When Cu2O (space group Fd-3m) is calculated with rigid-ion Morse (force field), the relative energy vs. the Pn-3m polymorph is 49.77 meV/atom.